formula	symmetry	system	theory	computed bandgap energy [eV]	measured
Mg6S4SeTe	#156	-	GGA-PBEsol	1.14	-
BiLiO3	#148	-	HSE06@PBE	2.71	BiLiO3 (Pccn): optical gap = 1.63 eV (diffuse reflectance)
BN	#194	-	PBE0@PBE	5.60	band gap = 6.4 eV (hexagonal, approximate)
Cs2LuAgI6	Fm-3m	+0.75% shear strain between [110] and [001]	HSE06@PBE	3.17	-